{"formula": "monoclinic InGaO3", "sg": "#8", "case": "neutral V_In (4-fold site), supercell of 30 atoms", "xc": "PBEsol", "calculated largest eigenvalue gap in the neighborhood of the Fermi level [eV]": 1.131, "calculated HOMO-LUMO energy gap ΔEHL [eV]": 0.082, "measured": "undoped InGaO3 (β-Ga2O3 type, C2/m): band gap 3.3 eV (approximate)"}
{"formula": "hexagonal Ti2NCl", "sg": "#187", "xc": "LDA", "DOS within ~0.2 eV of EF [states/eV per atom]": 0.498, "mean carrier speed at the Fermi energy [10⁵ m/s]": 2.733}
{"formula": "Lu2Pd2In", "case": "film, in (100) orientation,, thickness: approx. 8 Å, indexing: ordered cell, substitution: Sc for outermost Lu", "xc": "PBEsol", "mean nearest-neighbour distance [Å]": 2.741, "vertical height h between the lowest and highest atoms [Å]": 5.667, "substituent–host nearest-neighbor distance in the film [Å]": 2.612}
{"formula": "B1 CdO", "xc": "PBE+D3", "remark": "doubtful", "DOS within ~0.2 eV of EF [states/eV per atom]": 0.048}